DFT results

ωB97X-D3(BJ) run on intermediate of the gas-phase ligand exchange Ir(acac)(CO)2 + SiH3N(CH3)2 → Ir(N(CH3)2)(CO)2 + SiH3OC(CH3)(CHC(CH3)(O)), singlet, with both the old and the new bonds; acac: acetylacetonate finished: relative entropy at 298 K and 1 bar (vs. separated reactants) = -208.3 J/(mol K), Σq_Hirshfeld (atoms of reactant 1) = 0.13 e
ωB97X-D3(BJ) run on product adduct in the gas-phase ligand-exchange reaction of WOCl4 with Al(C2H5)3 to give WO(C2H5)Cl3 and Al(C2H5)2Cl, singlet finished: relative entropy at 298 K and 1 bar (vs. separated reactants) = -192.7 J/(mol K), length of the extra chlorine-aluminum bond connecting the two reaction partners = 2.31 Å, Cl-Al Mayer bond order (extra bond between the reactants) = 0.58, Σq_Hirshfeld (atoms of reactant 1) = -0.01 e
ωB97X-D3(BJ) run on product adduct in the gas-phase ligand-exchange reaction of RuF5 with SiH2Cl2 to give RuClF4 and SiH2ClF, quartet finished: relative entropy at 298 K and 1 bar (vs. separated reactants) = -156.1 J/(mol K), Σq_Hirshfeld (atoms of reactant 1) = -0.15 e, summed atomic spin populations Σρ_spin of the reactant 1 fragment = 2.76
ωB97X-D3(BJ) run on intermediate of the gas-phase oxidative addition Ir(EtCp) + CH4 → IrH(EtCp)(CH3), triplet, with both the old and the new bonds finished: relative entropy at 298 K and 1 bar (vs. separated reactants) = -135.2 J/(mol K), length of the extra iridium-hydrogen bond connecting the two reaction partners = 2.00 Å, Ir-H Mayer bond order (extra bond between the reactants) = 0.17, Σq_Hirshfeld (atoms of reactant 1) = -0.10 e, summed atomic spin populations Σρ_spin of the reactant 1 fragment = 1.85
ωB97X-D3(BJ) run on intermediate of the gas-phase reaction RuCp2 + Si(OH)3(Si(OH)3) → Ru(Si(OH)3)Cp + Si(OH)3(cyclo[CHCHCHCHCH]), singlet, whose only reacting bonds are the old Ru-C and the new Ru-Si; second reactant: a molecular model of an oxygen vacancy, which is an Si-Si bond; surface modeled: silica finished: relative entropy at 298 K and 1 bar (vs. separated reactants) = -195.1 J/(mol K), length of the extra ruthenium-silicon bond connecting the two reaction partners = 2.34 Å, Ru-Si Mayer bond order (extra bond between the reactants) = 0.86, Σq_Hirshfeld (atoms of reactant 1) = 0.32 e
ωB97X-D3(BJ) run on the reactant complex of the gas-phase oxidative addition Co(CO)3 + HI → CoHI(CO)3, doublet finished: relative entropy at 298 K and 1 bar (vs. separated reactants) = -117.4 J/(mol K), Σq_Hirshfeld (atoms of reactant 1) = -0.21 e, summed atomic spin populations Σρ_spin of the reactant 1 fragment = 0.97
ωB97X-D3(BJ) run on the reactant complex of the gas-phase silylation Cu(Me-amd) + SiH4 → Cu(SiH3) + HMe-amd, singlet; HMe-amd: N,N'-dimethylacetamidine, Me-amd: N,N'-dimethylacetamidinate finished: relative entropy at 298 K and 1 bar (vs. separated reactants) = -134.6 J/(mol K), length of the extra copper-hydrogen bond connecting the two reaction partners = 1.55 Å, Cu-H Mayer bond order (extra bond between the reactants) = 0.43, Σq_Hirshfeld (atoms of reactant 1) = 0.04 e
ωB97X-D3(BJ) run on the reactant complex of the gas-phase reaction Al(CH3)3 + cyclo[OSiH2OSiH2OSiH2OSiH2] → Al(OSiH2OSiH2OSiH2OSiH2CH3)(CH3)2, singlet; second reactant: a molecular model of a siloxane ring of four Si; surface modeled: silica finished: relative entropy at 298 K and 1 bar (vs. separated reactants) = -186.6 J/(mol K), Σq_Hirshfeld (atoms of reactant 1) = -0.21 e
ωB97X-D3(BJ) run on reactant complex of the gas-phase protolysis Cu(iPr-amd) + HCl → CuCl + HiPr-amd, singlet; HiPr-amd: N,N'-diisopropylacetamidine, iPr-amd: N,N'-diisopropylacetamidinate finished: relative entropy at 298 K and 1 bar (vs. separated reactants) = -125.9 J/(mol K), Σq_Hirshfeld (atoms of reactant 1) = -0.15 e
ωB97X-D3(BJ) run on the product complex of the gas-phase ligand exchange VOCl3 + Al(CH3)3 → VO(CH3)Cl2 + Al(CH3)2Cl, singlet finished: relative entropy at 298 K and 1 bar (vs. separated reactants) = -159.7 J/(mol K), length of the extra oxygen-aluminum bond connecting the two reaction partners = 2.01 Å, O-Al Mayer bond order (extra bond between the reactants) = 0.38, Σq_Hirshfeld (atoms of reactant 1) = -0.12 e
ωB97X-D3(BJ) run on the reactant complex of the gas-phase oxidative addition Rh(EtCp) + NH3 → RhH(EtCp)(NH2), triplet finished: relative entropy at 298 K and 1 bar (vs. separated reactants) = -134.1 J/(mol K), Σq_Hirshfeld (atoms of reactant 1) = -0.20 e, summed atomic spin populations Σρ_spin of the reactant 1 fragment = 1.95
ωB97X-D3(BJ) run on the reactant complex of the gas-phase ligand exchange GaF3 + SiH3N(CH3)2 → Ga(N(CH3)2)F2 + SiH3F, singlet finished: relative entropy at 298 K and 1 bar (vs. separated reactants) = -168.9 J/(mol K), Σq_Hirshfeld (atoms of reactant 1) = -0.36 e